1. WCo₅Al₄ (P4/mmm): DFT-HSE06 (remark: doubtful: it includes the strain energy of another functional's geometry) formation enthalpy -0.3 eV/atom
2. NaMg₂AlSe₄(100) surface (I4̄2m), thickness t = 12.6 Å: DFT-HSE06 valence band maximum below the vacuum level 6.3 eV
3. Ca₂RuZn₃ (R3̄m), neutral H interstitial defect, 24-atom host supercell, chemical potentials taken from the elemental phases: DFT-PBEsol energy of formation -0.3 eV
4. Y₄CoAg(100) surface (C2/c), thickness t = 4.1 Å: vdW-DF-C09 electron work function 2.1 eV
5. VFe₂Pt₃(110) surface (P4/mmm), thickness t = 7.6 Å: DFT-r2SCAN (remark: doubtful) electron work function 4.8 eV
6. Ba₃Mg₆Pt₃AgAu₂ (Fmm2): MACE-MPA-0 (machine-learned potential) transverse elastic wave velocity in the polycrystal 1.654 km s⁻¹, Debye temperature from elastic wave velocities 188.8 K
7. Zn₈S₄Se₃Te (Pmm2), neutral Se on the S site (site 2 of 2), 32-atom host supercell, chemical potentials taken from the elemental phases: PET-MAD-S 1.6 (machine-learned potential) energy of formation 0.2 eV
8. Ir₃Al₄(0001) surface (R3̄m), thickness t = 13.5 Å: r2SCAN+rVV10+SOC surface formation energy 1.9 J m-2